Calculated properties

r²SCAN gives a neutral C vacancy in HfTi2C3 (P-3m1) (C-rich) an energy of formation of 0.70 eV.
r2SCANh predicts that Li₁₆O₄₈PTa₁₅ (Cm, no. 8) has an atomic volume of 10.2 Å3/atom.
r²SCAN gives AsGa₄Sb₃ (I4̄2m, no. 121) a rigidity modulus of 37 GPa and a modulus of elasticity of 92 GPa.
r²SCAN predicts that C₄O₃Ti₈ (R3̄m, no. 166) has a density of 5.01 g/cm3, a decomposition energy ΔEd (compound minus competing phases) of 11 meV/atom, an energy of cohesion of 6.84 eV atom⁻¹ and a N(EF) of 0.37 per eV per atom.
r2SCAN+U gives Fe₆Ti₄O₁₅ (iron titanium oxide) (P1̄, no. 2) (remark: the magnetic order is undecided) a maximum local magnetic moment of 3.92 μB, a net magnetization of 0.71 T and a FM stabilisation energy against the most favourable competing order of -50 meV per magnetic atom.
the study of adsorption in HSE06+D4 (starting from r2SCAN+rVV10's structures) gives the (010) surface of AgCdAlTe₃ (silver cadmium aluminum telluride) (Cm, no. 8) an O* adsorption energy ΔE_ads (hybrid DFT, HSE06+D4) of 0.95 eV, a S* adsorption energy ΔE_ads (hybrid DFT, HSE06+D4) of 0.10 eV and an E_ads(O) − E_ads(S) (HSE06+D4) of 0.853 eV.
r²SCAN predicts that intermetallic Ru₅Rh (Cm, no. 8) has a rigidity modulus of 191 GPa and a modulus of elasticity of 480 GPa.
r²SCAN gives the (201̄) surface of ScHf₅N₅ (scandium hafnium nitride) (C2/m, no. 12) a surface energy γ of 1.72 J m⁻².
r2SCAN0 gives Y8Sc7CrO24 (P-1) a calculated E_gap of 6.54 eV.
G0W0@r2SCAN predicts that Bi2TeO6 (Cmce) has a calculated Eg,dir − Eg (G0W0, no excitonic effects) of 0.03 eV.
r²SCAN gives NaTiO(BO3) (Pnma) an atomic volume of 10.8 Å3/atom.
r2SCAN+D4 predicts that AlGeTe3 (P-31m) has an energy of exfoliation of 14.1 meV/Å^2.
r2SCAN+rVV10 predicts that GeIn₂Se₂ (P3̄m1, no. 164) has a formation energy per atom of -0.52 eV atom⁻¹.
HSE06 predicts that Mg3ZnSe4 (Pmn21) has a calculated E_gap of 3.31 eV.
r²SCAN predicts that the (021) surface of As₄S₄ (C2/c, no. 15) has an ionization potential (IP) of 5.81 eV.
rev-vdW-DF2 predicts that Bi₄S₃Te₃ (R3m, no. 160) has a density of 7.21 g/cm3 and a decomposition energy ΔEd (compound minus competing phases) of 10 meV/atom.
r2SCAN+rVV10 gives N₂SiY₃ (Pmmn, no. 59) a calculated E_gap of 0.00 eV.
HSE06 predicts that Bi₂Ti₄O₁₁ (bismuth titanium oxide) (C2/c, no. 15) has a min[E_CB2(k) − E_CB1(k)] for k near the CBM (HSE06, up to 5 eV) of 0.00 eV.
r2SCAN+rVV10 predicts that α-Br₄K₂Zn has a bulk modulus B of 14 GPa.
r2SCAN+U gives Ag₂NiMnO₄ (silver nickel manganese oxide) (P2/m, no. 10) a density of 6.93 g/cm3 and a decomposition energy ΔEd (compound minus competing phases) of -52 meV/atom.
a search for hops corrected in HSE06 (with a learned potential, which alone relaxed some or all structures) predicts that orthorhombic LaScO3 (Pnma) has an O vacancy migration barrier for 3D diffusion (HSE06) of 0.54 eV.
r2SCAN+rVV10 predicts that Sc₄TaN₅ (scandium tantalum nitride) (Immm, no. 71) has a density of 6.50 g/cm3, a decomposition energy ΔEd (compound minus competing phases) of 37 meV/atom, an energy of cohesion of 7.02 eV atom⁻¹ and a N(EF) of 0.17 per eV per atom.
r2SCAN+rVV10 gives Na₂Mg₃I₈ (sodium magnesium iodide) (R3̄m, no. 166) a density of 4.07 g/cm3, a decomposition energy ΔEd (compound minus competing phases) of 38 meV/atom and an energy of cohesion of 2.75 eV atom⁻¹.
r2SCAN+rVV10 predicts that As₂K₂Si (Ibam, no. 72) has a formation energy per atom of -0.58 eV atom⁻¹.